Simulation summary

The etch step (*Si)3SiH + CF3(g) → (*Si)3Si• + CHF3(g) (CF3• taking H) on Si(111), with one H on each top Si atom (1.15 nm² cell) was studied in rev-vdW-DF2//r2SCAN+rVV10 (remark: r2SCAN+rVV10 missed its lab check on barriers; no saddle was found; semilocal DFT tends to lower or remove radicals' barriers; the barrier from the intact adsorbed state is unknown), where its max(E_later − E_earlier) over all pairs of states on the reaction pathway, desorption included equals 0.15 eV.
Within ωB97M-V//r2SCAN+rVV10 with a CCSD(T) cluster correction, the reaction O-SiMe2(NMe2)* + OH → O-SiMe2(NMeCH2)* + H2O (hydrogen abstraction by a radical; following O-H* + SiMe2(NMe2)2 → O-SiMe2(NMe2)* + HNMe2; the grafted Si is bonded to one O of the surface) on α-cristobalite SiO2(101) with 4.9 single silanols per nm² (1.63 nm² cell) (remark: not checked against measurements; no saddle was found) is found to have a max(Ej − Ei) over all states i and later states j of the reaction path, including the desorbed state of 0.21 eV.
Within rev-vdW-DF2, outward carbon transport at the (100)-oriented rhodium surface (1.7 C atoms/nm², from the lowest-energy site at a depth of 2.15–4.3 Å to the lowest-energy site within 2.15 Å below the surface) is found to have an overall activation barrier Ea (not ZPE-corrected) of 1.75 eV, a ZPE correction to Ea of -0.01 eV and a preexponential factor A at 300 °C of 7e+12 s⁻¹.